Calculated properties

[r²SCAN with a full core hole] InGaZnO4 in the amorphous phase, O atom (of a hydroxyl; neighbours Zn at 2.03 Å (which has 4 O), Zn at 2.07 Å (5 O), In at 2.35 Å (6 O); H at 0.970 Å; 0.97 Å from the defect) at interstitial H (charge +1; as a hydroxyl; nearest metals In at 2.5 Å, Zn at 2.5 Å, Zn at 2.5 Å, Ga at 2.8 Å and Zn at 3.1 Å) (remark: such values missed their lab check; a learned potential made the glass): defect-induced shift of the same atom's O K-edge onset = 2.13 eV, O K-edge XANES centroid shift (same atom, with defect minus without) = 0.80 eV